rock-salt SnSb in Fm-3m (+1% uniaxial strain along [001], other dimensions held) was studied in LDA, where its electronic density of states near the Fermi level (within about 0.2 eV) equals 0.443 states/eV per atom, its Fermi velocity averaged over the Fermi surface equals 13.61 10⁵ m/s, its strain energy equals 1.063 meV/atom and its uniaxial stress (tension positive) equals 1.434 GPa.
Within GW (G0W0 from PBEsol), carbon dioxide in P6_222 is found to have a calculated energy band gap of 9.32 eV.
Zn2CdMgS4 in P3m1 (-1.5% biaxial strain in the (0001) plane) was studied in mBJ, where its electron effective mass equals 0.30 m_0.
Within GGA-PBEsol, Ag2SO4 in Fddd (on the lattice of Na2SO4) is found to have an avg. NN distance r_NN of 1.725 angstrom and an average of the 6 shortest interatomic distances from the Ag site of 2.450 angstrom.
Within RPBE, SnIn2Cu2Sb in P-4m2 is found to have a cell volume per atom of 23.9 Å3/atom.
TiBi2ScO6 in R3 (-3% biaxial strain in the (0001) plane) was studied in GGA-PBE, where its electronic density of states near the Fermi level (within about 0.2 eV) equals 0.599 states/eV per atom and its average in-plane normal stress (+ tensile, − compressive) equals -4.364 GPa.
HfSSe in P3m1 (+1% biaxial strain in the (0001) plane) was studied in LDA, where its calculated minimum direct band gap equals 1.433 eV.
Zn3SeTe2 in I-4m2 was studied in Stillinger-Weber (force field), where its cell volume per atom equals 26.5 Å3/atom.